DFT results

| Formula | Symmetry | System | Method | Remark | Result |
|---|---|---|---|---|---|
| tetragonal SnGeSi4 | #119 | shear strain of +2.4% between the [110] and [001] directions | r2SCAN | - | E_strain 2.731 meV/atom; shear stress σs 1.610 GPa |
| wurtzite indium(III) antimonide | #186 | shear strain of +1.8% between the [1-100] and [0001] directions | r2SCAN | - | E_strain 0.608 meV/atom; shear stress σs 0.311 GPa |
| BaSrCa2Sn2 | Pmn21 | - | PET-MAD-S 1.6 (machine-learned potential) | - | polycrystalline transverse sound velocity 2.090 km s⁻¹; θD from elastic constants 208.3 K |
| orthorhombic Cu3AsSe2S2 | #35 | - | LDA | - | calculated VBM–CBM gap 0.00 eV |
| orthorhombic TiMo3Si2 | #42 | - | HSE06 | - | calculated VBM–CBM gap 0.00 eV |
| monoclinic Hf2AlSiGe | #8 | - | RPA@r2SCAN | - | Hf2AlSi2–Hf2AlGe2 mixing energy (Immm endmembers as reference) 3.129 meV/atom |
| MnAu5 | P-62m | at 9 GPa | r2SCAN | doubtful; without LO-TO splitting | highest-frequency Γ mode without LO–TO splitting 186 cm^-1 |
| tetragonal sodium indate | #122 | - | PBEsol | doubtful: it relaxed to a cell whose proportions differ from the given one's by over 8% | lowest ω_opt(Γ) (< 0 if imaginary) 143.3 cm^-1; mean high-frequency relative permittivity 3.800; orientationally averaged refractive index in the long-wavelength limit 1.949 |
| hexagonal Li5Pd | #189 | - | LDA | - | formation enthalpy -0.18 eV/atom |
| rhombohedral La2CrCoO6 | #148 | - | PBEsol+U | - | effective mass of electrons 1.69 mₑ |
| trigonal MgPb2SSe2 | #156 | - | PET-OMat-S (machine-learned potential) | without LO-TO splitting | highest-frequency Γ mode without LO–TO splitting 229 cm^-1 |
| trigonal ordered LiTaSe0.5S1.5 | #156 | - | PET-OMat-S (machine-learned potential) | - | K0 80 GPa |
| cubic LuAl | #221 | -0.8% uniaxial strain parallel to [001] | r2SCAN | without LO-TO splitting | highest-frequency Γ mode without LO–TO splitting 244 cm^-1 |
| tetragonal RuRh2Pt | #119 | +1.5% uniaxial strain parallel to [001] | mBEEF | - | average volume per atom 13.7 Å³/atom |
| tetragonal RhZr2 | #140 | - | r2SCAN | - | average volume per atom 19.9 Å³/atom |
| KNaMg2P2 | P4mm | - | PBEsol | without LO-TO splitting | highest-frequency Γ mode without LO–TO splitting 347 cm^-1 |